Task: estimate the r2SCAN+rVV10 result for Rb3CaHg2Cl9 (space group P-3m1, trigonal).
Answer: nearest-neighbour bond length d(Hg–Cl) 2.63 Å, nearest-neighbour bond length d(Ca–Cl) 2.66 Å and nearest-neighbour bond length d(Rb–Cl) 3.68 Å

Task: estimate the r2SCAN meta-GGA result for Y3RhIn3Ge2 (space group P-62m, hexagonal).
Answer: nearest-neighbour bond length d(Rh–In) 2.78 Å, nearest-neighbour bond length d(In–Ge) 2.81 Å and nearest-neighbour bond length d(Y–Rh) 2.96 Å

Q: What does r2SCAN meta-GGA give for NaLa(NH2)4 (space group Cc, monoclinic)?
A: The nearest-neighbour bond length d(N–H) is 1.02 Å, the nearest-neighbour bond length d(La–N) is 2.46 Å and the nearest-neighbour bond length d(Na–N) is 2.51 Å.

Task: estimate the r2SCAN meta-GGA result for Y3Mg3Ir2Al (space group P-62m, hexagonal).
Answer: nearest-neighbour bond length d(Mg–Al) 2.78 Å, nearest-neighbour bond length d(Mg–Ir) 2.78 Å and nearest-neighbour bond length d(Y–Ir) 3.01 Å